At the PBEsol ΔSCF on r²SCAN+rVV10 geometries level, a surface Mo atom (bonded to O and 10 Mo, and to S of the adsorbate; 1.0 Å below the adsorbate-free surface's top heavy atom) beside intact adsorbed BuSH on (110) surface of molybdenum with a 2×1 superstructure of oxygen in threefold hollows at half-monolayer coverage (at a coverage of 0.89/nm²) (remark: its lab check passed, but had no case like this; at best metastable, as a reacted form is lower) shows a Mo 3d5/2 binding energy (referenced to the Fermi level, calibrated to one measured line) of 228.04 eV and a ΔEB(Mo 3d5/2) relative to the substrate line of 0.15 eV.